{"formula": "Pmc2₁ MgZnO2 with an Ce-for-Mg substitution level of 3.12% (6.6×10²⁰ cm⁻³)", "case": "ordered alloy, periodic array of neutral dopants, at the undoped r2SCAN lattice, site symmetry m", "xc": "r2SCAN", "remark": "not checked against measurements", "mean nearest-neighbor distance of Ce [Å]": 2.234, "shortest nearest-neighbor distance of Ce [Å]": 2.223, "longest nearest-neighbor distance of Ce [Å]": 2.266, "displacement of Ce from the lattice site [Å]": 0.08, "magnetic moment per dopant [μB]": 1.01, "mean nearest-neighbor distance of the replaced atom in the undoped host [Å]": 1.964}